Calculated properties

DD-PBE0 gives one H sitting in an O vacancy of amorphous In-Sb oxide having In:Sb = 5:1 (remark: a learned potential made the glass; not checked against measurements; leaves out levels buried in the valence band; some of its traps are shallow in r2SCAN, and may ionise in a larger cell) a standard deviation over sites of the occupied Kohn-Sham defect level, charge -1 of 0.28 eV.
r2SCAN gives interstitial H in amorphous In-Sn-Zn oxide (In:Sn:Zn = 4:1:1) (remark: a learned potential made the glass; not checked against measurements; leaves out levels buried in the valence band; some of its traps are shallow in r2SCAN, and may ionise in a larger cell) a site-to-site standard deviation of the filled KS defect state, q = -1, hydroxyl plus two trapped electrons of 0.34 eV.
HSE06 (relaxed in HSE06) gives oxygen vacancy in amorphous In–Ga–Mg–O (In:Ga:Mg = 1:1:1) (remark: a learned potential made the glass; probably too shallow; leaves out levels buried in the valence band) a standard deviation over sites of the occupied Kohn-Sham defect level, charge 0 of 0.40 eV.
HSE06 predicts that interstitial H in amorphous In-Sn oxide (In:Sn = 1:1) (remark: a learned potential made the glass; not checked against measurements; leaves out levels buried in the valence band; some of its traps are shallow in r2SCAN, and may ionise in a larger cell) has a site-to-site standard deviation of the filled KS defect state, q = -1, hydroxyl plus two trapped electrons of 0.31 eV.